pre-reactive complex for the protonolysis reaction Nb(NH2)2F3 + NH3 → Nb(NH2)3F2 + HF in the gas phase, spin singlet | r2SCAN-D4//ωB97X-D3(BJ) (remark: not checked against measurements) | enthalpy at 298 K relative to the separated reactants: -80.0 kJ/mol
α-cristobalite SiO2(101) with 4.9 single silanols per nm², band of the O-H stretch of hydrogen-bonded OH bonded to Ta (one mode per cell) at the reacting site before the step Ta-O-H* + HfCl4 → Ta-O-HfCl3* + HCl (earlier: TaCl5 binds at O-H and loses Cl as HCl, then H2O replaces the grafted group's Cl with OH, releasing HCl (four times)), 1.6 nm² cell | r2SCAN+rVV10 (remark: such values missed their lab check in r2SCAN+rVV10; rough for a hydrogen-bonded group) | anharmonic wavenumber (Morse estimate): 3216 cm-1
O vacancy near the interface of orthorhombic Hf0.5Zr0.5O2(100) on amorphous Al2O3, 5.9 Å into orthorhombic Hf0.5Zr0.5O2 from interface 1, site bonded to 1 Hf + 2 Zr | HSE06 (remark: one site in one model) | net spin moment (charge state +1): 1 μB | shortest distance across the vacancy, Hf-Zr (charge state +1): 3.62 Å | largest Hirshfeld spin of one atom, on Zr (charge state +1): 0.26 μB
the aqueous cleavage of the Si-Si bond of Si(OH)3-Si(OH)3 (a cluster model of silicon) by HF, 3 further explicit waters, etchant at 1 mol/L, associative path | ωB97M-V/SMD//B3LYP-D4 (remark: this method missed its lab check) | electronic energy of the product complex relative to the separated reactants: -210.9 kJ/mol